At the r2SCAN level, RbSrRh₄As₄ (space group Cmmm) shows a flat-surface solar absorptance of 56 %, a −ε′/ε″ (633 nm) of 0.00, a reflectance at 633 nm of 36 %, a visible light transmission (VLT) at 10 nm film thickness of 31 %, a reflectance difference between polarizations at 633 nm of 9 points and a mean interband contribution to Im ε between 800 and 2500 nm of 13.8.

According to r2SCAN, stannite Cu₂ZnSiTe₄ has a DOS effective mass of electrons mde of 0.37 m0, a m*e along the lightest axis of 0.21 m0, a heaviest principal electron mass of 0.29 m0, a CB to CB+1 separation ΔE at the CBM k-point of 1.19 eV, a hole density-of-states effective mass of 0.98 m0 and a hole effective mass in the lightest direction of 0.43 m0.

At the phonons alone in r2SCAN, at 300 K level, RbAlSn (space group P4/nmm) shows an electron mean free path λ at room temperature (r2SCAN) of 8.4 nm.

According to r2SCAN, YZnGa (space group P6₃mc) has an E_f of -0.7 eV atom⁻¹.

At the r2SCAN level, Sb₂Se₂ICl (space group Pmn2₁) shows an ε∞ of 8.45.

According to r2SCAN+rVV10, Nb5As2I8 (space group C2/m) (remark: the magnetic order is undecided) has a maximum on-site magnetic moment of 0.43 Bohr magnetons, a net magnetization of 0.02 T, an unsigned degree of spin polarisation at EF of 65 % and an energy of the lowest non-ferromagnetic order relative to the ferromagnetic state of 0.6 meV per magnetic atom.

According to r2SCAN+U, Li3CoMnO5 (space group C2/m) has a computed band gap of 2.4 eV.

According to r2SCAN, NaNbO₃ (sodium niobate) (space group Fd-3m) has a volumetric mass density of 3.86 g/cm3 and an atomisation energy per atom of 5.83 eV atom⁻¹. Experiment gives NaNbO3 (lueshite, Pbcm) a density of 4.44 g/cm³.

According to r2SCAN, Li₄Pd₇Ge₆ (space group Im-3m) has a magnetic moment per atom of 0.0 μ_B/atom.

According to HSE06, GaRhO3 (space group R3c) has a computed smallest direct band-gap energy Eg,dir of 3.32 eV.

According to r2SCAN+rVV10, Cs₂SnICl₃ (space group Aem2) has an E_f of -1.7 eV atom⁻¹.

According to the Bethe-Salpeter equation (on r2SCAN's bands, from G0W0's gap), Na2PdO3 (space group C2/m) has a computed first bright exciton energy (based on the G0W0 gap) of 2.15 eV.

According to r2SCAN, BiInSe₃ (space group R3m) has an ε(0) of 44.

According to r2SCAN+rVV10, SbTe (space group P-3m1) has a −ε′/ε″ (633 nm) of 0.14, a reflectance at 633 nm of 71 %, a visible light transmission (VLT) at 10 nm film thickness of 8 %, a reflectance difference between polarizations at 633 nm of 3 points, a mean interband contribution to Im ε between 800 and 2500 nm of 39.5 and a mean absorption cross section per unit volume of a small sphere in water at wavelengths from 700 to 1350 nm of 1.7 μm² per μm³.

According to r2SCANh, LiAlSi₂S₆ (space group C222) has a computed smallest direct band-gap energy Eg,dir of 4.26 eV and a volumetric mass density of 2.25 g/cm3.

According to PBEsol, Zn₂VN₃ (space group Cmc2₁) (temperature: 300) has a phonon thermal conductivity κph in the best heat-conducting direction at room temperature (Boltzmann transport, PBEsol functional) of 27.24 W/mK, a smallest principal value of the PBEsol lattice thermal conductivity tensor at room temperature of 25.11 W/mK, a lattice thermal conductivity anisotropy ratio (max/min) at room temperature in PBEsol of 1.1, an average κL at room temperature without isotope scattering (PBEsol, phonon BTE) of 26.87 W/mK, a phonon ⟨Γ/ω⟩ at room temperature (PBEsol, BTE) of 1.3 % and a mean free path at which the normalised cumulative κph reaches 0.5 at room temperature in PBEsol BTE calculations of 275.7 nm.